PBEsol gives a (010) slab of MnFeGe (Pmmn, No. 59) (7.5 Å film) a net spin moment of 1.69 Bohr magnetons per atom.
PBEsol gives the (11-20) surface of Y4Ag2InGa (R-3m) (5.1 Å film) a density of states N(E) averaged over approximately E_F ± 0.2 eV of 1.031 states/eV per atom.
HSE06 gives a tin atom occupying a niobium lattice site (Sn(Nb)) in ilmenite lithium metaniobate (1 in 8) a calculated maximum gap around the Fermi energy of 4.459 eV, a calculated HOMO-LUMO energy gap ΔE_HL of 0.370 eV, a total magnetization of the cell of 1 μ_B and a largest on-site spin moment of 0.245 μ_B. Measurements on undoped LiNbO3 (trigonal, R3c) find a band gap of 4.0 eV.
LDA predicts that a (100) slab of Pt4CuSn (C2/m, No. 12) (8.8 Å film) has an electron work function of 5.34 eV.
r²SCAN gives the (110) surface of CuAlGe (F-43m) (4.1 Å film) (remark: doubtful) an electron work function of 4.48 eV.
r²SCAN predicts that a silver atom occupying a tin lattice site (Ag(Sn)) in IrSn2 (Fm-3m, No. 225) (1 in 16) has a density of states N(E) averaged over approximately E_F ± 0.4 eV of 0.460 states/eV per atom.
r²SCAN gives BaZrIr (P4/nmm) an a-axis lattice constant of 4.690 angstrom and a lattice constant c of 7.712 angstrom.
LDA gives a neutral antimony-on-silver antisite defect (Sb(Ag)) in V3Ag2SbS6 (P-62m, No. 189) (36-atom cell) a density of states N(E) averaged over approximately E_F ± 0.4 eV of 0.407 states/eV per atom.
LDA predicts that a sheet of CdSnSCl2 (Cmcm) (1 layer) has a cleaving energy of 0.43 J/m^2.
HSE06 predicts that the (100) surface of NbCo5 (Cmmm) (5.3 Å film) has a net spin moment of 1.35 Bohr magnetons per atom.
r2SCAN+D3(BJ) predicts that a tin atom occupying an aluminum lattice site (Sn(Al)) in Pd2Au2Al (I4/mmm, No. 139) (1 in 5) has a ΔE_sub of 1.51 eV.
HSE06 predicts that Hf5Ru6Sn (Immm, No. 71) has a density of states N(E) averaged over approximately E_F ± 0.4 eV of 0.062 states/eV per atom.
PET-OMat-S (machine-learned potential) gives an antimony atom occupying a tellurium lattice site (Sb(Te)) (site 2 of 5) in Cd3Hg2Te5 (Cm, No. 8) (1 in 15) a ΔE_sub of 1.17 eV.
r²SCAN gives the (100) surface of InAl5As6 (C2) (6.1 Å film) a VBM depth below vacuum of 5.65 eV.
r²SCAN gives a neutral cobalt-site vacancy (V(Co)) in Ca3CoRhO6 (R-3c, No. 167) (44-atom cell) a total magnetization of the cell of 15 μ_B and a largest on-site spin moment of 2.940 μ_B.
r²SCAN gives a neutral tantalum-on-ruthenium antisite defect (Ta(Ru)) in TaRu2Rh (P4/mmm, No. 123) (32-atom cell) a density of states N(E) averaged over approximately E_F ± 0.4 eV of 0.836 states/eV per atom.
HSE06 predicts that ScRu2CoGa4 (R-3m) has a calculated band gap of 0.00 eV.
rVV10 gives a sheet of Hf2ZrSn2S10 (Cm) (2 layers) a VBM depth below vacuum of 6.69 eV.
PBEsol predicts that a neutral barium interstitial (Ba(i)) in BaGeOsO6 (P312, No. 149) (27-atom cell, from the pure elements) has a formation energy E_f of -1.42 eV.
HISS+SOC predicts that a (10-10) slab of AuIn (P6_3/mmc, No. 194) (14.9 Å film) has an electron work function of 3.97 eV.
r²SCAN gives a (100) slab of Mg2Au2Ag3 (C2/m, No. 12) (4.4 Å film) a mean NN distance of 2.750 angstrom, a separation of the film's two opposite outermost atomic planes of 3.316 angstrom and a shortest interatomic distance of 2.718 angstrom.
PBEsol gives Sn substituting for Nb in Sr2AlNbO6 (Fm-3m) (1 in 4) an a-axis lattice constant of 7.786 angstrom, a mean distance between the dopant and its 6 nearest neighbours of 2.032 angstrom and a relative change in volume per atom of 0.795 %.
PBEsol gives a slab model of the (111) surface of Mg3Ga (about 12 Å thick, with In for the outermost Ga) a mean NN distance of 3.034 angstrom, a z_max − z_min of the atomic positions of 10.24 angstrom and a minimum distance d_min from a substitution site to any atom in the rest of the slab of 3.050 angstrom.
DD-RSH-CAM gives beta-trigermanium tetranitride (P6_3/m, No. 176) a calculated maximum gap around the Fermi energy of 4.525 eV and a calculated HOMO-LUMO energy gap ΔE_HL of 4.525 eV.